[r2SCAN+U] Ni₄B₂S₆O₂₅ in P3̄: enthalpy of formation = -1.65 eV per atom